Computed values

Task: estimate the r2SCAN ΔSCF on r2SCAN+rVV10 geometries result for a surface Mg atom (bonded to 4 O, and to O of the adsorbate; level with the adsorbate-free surface's top heavy atom; one of 3 alike) beside intact adsorbed Mo(CO)6 on bare, unpassivated (100) MgO (surface coverage 0.71 nm⁻²) (remark: its lab check passed, but had no case like this; a bond of the surface opens).
Answer: Mg 2p3/2 CLS relative to the substrate component 0.95 eV, Mg 2p3/2 CLS in the initial-state approximation, relative to the substrate peak 0.80 eV and Mg 2p3/2 XPS shift due to final-state effects, measured from the substrate's own peak 0.15 eV